molybdenum [No. 229], tensile axis [111], superimposed isotropic tension held at 2 GPa, remaining stresses relaxed, with the hydrostatically expanded crystal as the stress and strain reference by r2SCAN -> lateral strain ε_lat normal to the plane containing the load axis and [1-10] at 1% longitudinal tensile strain -0.3 %, lateral strain ε_lat normal to the plane containing the load axis and [1-10] at 2.5% longitudinal tensile strain -0.8 %, lateral strain ε_lat normal to the plane containing the load axis and [1-10] at 5% longitudinal tensile strain -1.6 %, lateral strain ε_lat normal to the plane containing the load axis and [1-10] at 7.5% longitudinal tensile strain -2.3 %, lateral strain ε_lat normal to the plane containing the load axis and [1-10] at 10% longitudinal tensile strain -3.0 %, lateral strain ε_lat normal to the plane containing the load axis and [1-10] at 12.5% longitudinal tensile strain -3.6 %
amorphous HfO2 with 6.7 OH per nm², reaction O-H* + Hf(OtBu)4 → O-Hf(OtBu)3* + tBuOH (Hf(OtBu)4 = tetrakis(tert-butoxo)hafnium) at a full inhibitor layer of bis(dimethylamino)dimethylsilane (bound by SiMe2(NMe2)2 + H* → SiC4H12N* + C2H7N; 1.7 per nm²), less one molecule per cell,, 1.19 nm² cell, gas at 10 Pa by transition-state theory on HSE06-D3(BJ)//r2SCAN+rVV10 (remark: not checked against measurements; crowded by its periodic images; one patch of a glass that a learned potential made; with estimated vibrations) -> base-10 logarithm of the per-site net rate in s⁻¹ at 150 °C, assuming no competing reactions 4.0, base-10 logarithm of the per-site net rate in s⁻¹ at 250 °C, assuming no competing reactions 3.6, base-10 logarithm of the per-site net rate in s⁻¹ at 350 °C, assuming no competing reactions 2.0
the reaction CH3CH2OH* → CH3CHOH* + H* on Ir(111) by RPBE//rev-vdW-DF2 (remark: not checked against measurements) -> ΔrE for separately adsorbed species 0.00 eV
the reaction CHNH2* → NH2* + CH* on Si-terminated NiSi2(111) by optB88-vdW//rev-vdW-DF2 (remark: the same calculation in rev-vdW-DF2 missed its lab check) -> barrier height from the adsorbed reactant to the transition state 1.09 eV
gaseous Ga(SMe)3, name: tris(methanethiolato)gallium by ωB97M-V//ωB97X-D3(BJ) -> contribution of gallium 4p atomic orbitals to the molecular orbital holding the excess electron in the relaxed anion 34 %, contribution of sulfur 3p atomic orbitals to the molecular orbital holding the excess electron in the relaxed anion 31 %, contribution of gallium 4s atomic orbitals to the molecular orbital holding the excess electron in the relaxed anion 24 %, contribution from outside the free atoms' occupied shells to the extra electron's orbital in the optimised anion 7 %, root-mean-square radius of the excess electron's orbital at the optimized anion geometry 2.3 Å
wurtzite beryllium oxide, migration of the F interstitial, path: the lowest for long-range travel within one plane, charge -1 by r2SCAN (remark: a rival form or path lies close; not checked against measurements) -> migration barrier at a hydrostatic volumetric strain of -1.5% 0.561 eV, migration barrier at a hydrostatic volumetric strain of +1.5% 0.490 eV, diffusion barrier at -2% equibiaxial strain in the (001) plane 0.346 eV, diffusion barrier at +2% equibiaxial strain in the (001) plane 0.671 eV, lowest migration barrier over all orientations with uniaxial stress along [100] giving -1% strain 0.489 eV, lowest migration barrier over all orientations with uniaxial stress along [100] giving +1% strain 0.553 eV
Al(C2H5)Br* → AlBr* + C2H5* on Al-terminated γ-TiAl(110) by rev-vdW-DF2 -> r(Al···C) of the scissile bond in the transition structure 2.61 Å, ν_imag of the transition state (magnitude, slab frozen) 54 cm⁻¹, total net Bader charge of the adsorbed species in the TS geometry -0.97 e, ZPE(TS) − ZPE(reactant state) -0.02 eV
the reaction Al(acac)(CH3)2* → Al(acac)(CH3)* + CH3* on Rh(211), acac: acetylacetonate by harmonic transition-state theory on optB88-vdW//rev-vdW-DF2 (remark: the same calculation in rev-vdW-DF2 missed its lab check on barriers; an earlier saddle may be higher) -> decadic logarithm of the forward rate coefficient in s⁻¹ at 200 °C 13.0, decadic logarithm of the forward rate coefficient in s⁻¹ at 300 °C 12.9, decadic logarithm of the forward rate coefficient in s⁻¹ at 400 °C 12.8, log10(k_rev/s⁻¹) at 300 °C, per site at unit coverages 3.9, log10 of the reaction probability per incident gas molecule at 300 °C 0.0
O2 interstitial in amorphous In-Ga oxide with a cation ratio of In:Ga = 1:1, site next to a void, relaxing at q = 0 to triplet O2 with no O–metal bonds by HSE06 (relaxed in HSE06) (remark: a learned potential made the glass; not checked against measurements, and a related check on crystals missed; one site in one model) -> Ec − ε(0/−2) 0.77 eV, Ec − ε(0/−1) 0.70 eV, Ec − ε(−1/−2) 0.83 eV
germanium–thallium neutral-atom pair in isolation, most stable electronic state found within the spin-unrestricted approach by scalar-relativistic r2SCAN -> 2M_S at R = 0.9 Å 1, 2M_S at R = 1 Å 1, 2M_S at R = 1.1 Å 1, 2M_S at R = 1.2 Å 1, 2M_S at R = 1.3 Å 1, 2M_S at R = 1.4 Å 1
reaction SnH3I(g) → SnH3(g) + I(g) by CCSD(T)//ωB97X-D3(BJ) (remark: not checked against measurements) -> 0 K bond dissociation energy 2.72 eV
monoclinic (P21/c) HfO2 with Sc on 18.8% of the cation sites and compensating vacancies on 4.69% of the O sites, stress-free, one quasi-random Hf26Sc6O61 cell by HSE06 on r2SCAN+rVV10 geometries (remark: not checked against measurements; the polar phase is strongly distorted; a more distorted form of the stress-free polar phase is lower) -> highest occupied state relative to that of the ferroelectric Pca2_1 phase (anion alignment) -0.10 eV, CBO with respect to the polar Pca21 phase, aligned at the anions -0.08 eV
Nb [Im-3m], r2SCAN structure by LAK + Boltzmann transport with a constant mean free path (remark: the same calculation in r2SCAN missed its lab check) -> apparent carrier density 1/(e·abs(⟨RH⟩)) at 295 K 6.61 ×10²² cm⁻³, Hall mobility per nm of mean free path at 295 K 2.35 cm²/(V s)
Si0.5Ge0.5(100)-(2×1), with one H on each dimer atom, C atom (in C7H7O; bonded to H and 2 C; one of 5 alike) of reacted benzaldehyde (turned into C7H7O (with H from the slab, on Si)), coverage 0.82 per nm² by r2SCAN on r2SCAN+rVV10 geometries (remark: one random arrangement of the alloy; other products may be lower) -> ground-state q_Bader(C) -0.04 e, Bader charge of C with the core hole (hole charge included) -1.24 e, adsorbate Bader electron gain in the core-hole state (overstates charge transfer) 0.09, difference between the highest and lowest initial-state C 1s shifts of like atoms 0.14 eV
h-boron nitride, Na on the B site by HSE06 (remark: a charge may not be stable; the host's gap may be too narrow) -> ε(+1/0) − Ev 0.42 eV, Ec − ε(+1/0) 5.09 eV, ε(0/−1) − Ev 2.66 eV, Ec − ε(0/−1) 2.85 eV, ε(−1/−2) − Ev 3.43 eV, Ec − ε(−1/−2) 2.09 eV
α-AlF3(01-12) at its fivefold site, ligand transfer F* + HCOOH → HCOO* + HF, which hands HCOO to a top Al atom (originally bonded to 5 F), 1.92 nm² cell by RPBE//r2SCAN+rVV10 (remark: not checked against measurements) -> energy of adsorption before the reaction step (negative if bound) -1.16 eV, E_rxn, isolated reactants to isolated products -0.49 eV, final-state energy before desorption, relative to the separated reactants -0.82 eV, desorption energy of the gaseous reaction product 0.34 eV
gallium zinc oxide (amorphous, 1 Ga per 5 Zn), Ga atom (neighbours O at 1.80, 1.83 and 1.84 Å; nearest metal Zn at 2.88 Å; 1.89 Å from the defect) at an O vacancy (charge +1; the missing O was bonded to 2 Ga and 1 Zn; nearest metals Ga at 1.6 Å, Ga at 1.9 Å, Zn at 2.2 Å, Zn at 3.0 Å and Zn at 3.4 Å) by r2SCAN (remark: a learned potential made the glass; the structure isn't a minimum in HSE06; this form is never the stable one in HSE06) -> local s spin magnetization inside the PAW sphere 0.014 electrons, p-orbital spin population in the atom's PAW sphere 0.038 electrons, atomic d spin population ρd within the PAW radius 0.013 electrons
Sc3RuC4 [No. 71], r²SCAN geometry, a < b < c setting by r2SCAN + SOC (remark: the lattice has imaginary phonons at 295 K in one or more functionals) -> average Fermi velocity 3.96 ×10⁵ m/s
an adlayer of CHC on Ru(10-11), 0.93 nm² cell by rev-vdW-DF2 (remark: a forced packing, past saturation) -> work function of the adsorbate-covered surface at 10.8 per nm² 3.86 eV, average net Bader charge on each adsorbate at 10.8 nm^-2 -0.52 e
reactant complex of the gas-phase ligand exchange Rh(acac)(cod) + Zn(C2H5)2 → Rh(C2H5)(cod) + Zn(C2H5)(acac), singlet; acac: acetylacetonate, cod: 1,5-cyclooctadiene by PW6B95-D3(BJ)//ωB97X-D3(BJ) (remark: not checked against measurements) -> relative enthalpy ΔH at 298 K (isolated reactants taken as zero) -46.3 kJ mol⁻¹
hexagonal lanthanum oxide, native O interstitial, lowest formation energy configuration for each q by HSE06 (remark: not checked against measurements) -> ε(0/−2) − Ev 2.30 eV, ∂(ε(0/-2) − E_VBM)/∂P -12 meV/GPa, pressure derivative of the (0/-2) level depth below the conduction-band minimum 17 meV/GPa
Ga-doped polar orthorhombic Hf0.5Zr0.5O2 (Pca2₁) with Ga on 6.25% of cation sites and charge-compensating vacancies on 1.56% of O sites, (001) layer strained biaxially by -2%, random alloy modelled by a single Hf15Zr15Ga2O63 SQS, no domain walls, long axis as 1 and polarization direction as 3, fluorite taken as the nonpolar reference by r2SCAN+rVV10 (remark: not checked against measurements) -> stiffness tensor element c11 416 GPa, stiffness tensor element c22 410 GPa, stiffness tensor element c33 429 GPa, stiffness tensor element c23 155 GPa, stiffness tensor element c13 128 GPa, stiffness tensor element c12 192 GPa
O-site F dopant in amorphous InGaZnO (In/Ga/Zn = 2/2/1), charge -1, as a fluoride ion, with two electrons trapped near it, with F bonded to Zn at 2.05 Å, Zn at 2.13 Å, In at 2.49 Å by r2SCAN (remark: a learned potential made the glass; in a larger cell the conduction band may take its electrons) -> highest harmonic LVM wavenumber of the defect in a rigid host 304 cm⁻¹, AIM charge q(F) of that atom -0.82 e
hydroxylated (0001) surface of α-Al2O3 with a bridging OH density of 15.3 nm⁻², C atom (in C4H12N2Zr; bonded to 3 H and N; one of 4 alike) of the adsorbed product of the step O-H* + O-Zr(NMe2)3* → (O)2Zr(NMe2)2* + HNMe2 (earlier: Zr(NMe2)4 binds at O-H and loses NMe2 as HNMe2), surface coverage 0.73 nm⁻² by HSE06 ΔSCF on r2SCAN+rVV10 geometries (remark: its lab check passed, but had no case like this; the product may have lower forms) -> C 1s core-level binding energy (CLBE, from the surface's pre-adsorption vacuum level, aligned to one measured peak) 289.80 eV
clean (100)-oriented TiN surface, reaction MoF6 → MoF6* (between the inhibitors) at a full inhibitor layer of butanal (bound by butanal → C4H7O* + ½ H2; 5.6 per nm²), 1.78 nm² surface unit cell, gas-phase pressure of 10 Pa by transition-state theory on optB88-vdW//r2SCAN+rVV10 (remark: not checked against measurements; from a constrained structure, not a true saddle; the top may be a constrained point on the way into the layer; with estimated vibrations) -> decadic logarithm of the reverse reaction rate constant, k in s⁻¹, at 400 °C -3.1, log10 of the reaction probability at 400 °C -0.1
RuH(PF3)2* → RuH(PF3)* + PF3* on Al-terminated RuAl(100) by optB88-vdW//rev-vdW-DF2 (remark: the same calculation in rev-vdW-DF2 missed its lab check; only an estimate, as no saddle converged) -> barrier height from the adsorbed reactant to the transition state 1.94 eV
Ni2Al3 [No. 164], migration of a lattice Al atom into a neighboring V_Al site, Al(1a) → Al(2d) jump, d = 2.88 Å, fractional displacement (0.33, 0.67, -0.35) by RPBE (remark: not checked against measurements) -> migration barrier 0.81 eV, reverse migration barrier 0.91 eV
reactant complex (RC) for the ligand-exchange reaction RhH(CO)4 + AlCl3 → RhCl(CO)4 + AlHCl2 in the gas phase, multiplicity: singlet by ωB97X-D3(BJ) -> relative entropy at 298 K and 1 bar (vs. separated reactants) -165.1 J/(mol K), rhodium–aluminum interatomic distance for the additional bond joining the reactants 2.60 Å, MBO of the extra Rh–Al bond between the two reactants 0.32, Hirshfeld group charge Q of the atoms originating from the first reactant 0.48 e
the gas-phase dissociative electron attachment e⁻ + InMeCl → InMe + Cl⁻ by PBE0-D3(BJ)//ωB97X-D3(BJ) (remark: not checked against measurements) -> 0 K thermochemical limit for the reaction -0.68 eV
(0001) face of beta-Si3N4 carrying 6.0 NH2 sites and 6.0 NH sites per nm², band of the N-H stretch of hydrogen-bonded NH bonded to two Si (the higher in wavenumber of 2 such; one mode per cell) at the reacting site after the step N-H* + SiH2I2 → N-SiH2I* + HI, cell area 1.5 nm² by PBEsol (remark: the product may have lower forms) -> ⟨d⟩ of the stretching bonds 1.046 Å
polar orthorhombic (Pca21) ZrO2 with Si on 6.25% of the cation sites, stress-free, one quasi-random Zr30Si2O64 cell, uniform polarization reversal with oxygen crossing the cation planes, through Pbcm by r2SCAN+rVV10 (remark: not checked against measurements) -> transition-state energy for polarization switching, relative to the initial polar state 168.3 meV per formula unit, end-point energy difference of the switching path (final minus initial) at fixed dopant arrangement 0.1 meV per formula unit, half of the polarisation reversal 2P_s along the c-axis 79.9 μC cm⁻²
reaction of H2O with SiH(GeH3)2(SiH3) in water to give SiH(OH)(GeH3)(SiH3) and GeH4, non-ionized species at 1 mol·L⁻¹ in pure water, solvent not modeled explicitly by ωB97M-V/C-PCM//B3LYP-D4 (remark: checked against only a few measurements) -> ΔrG(25 °C) -51.4 kJ mol⁻¹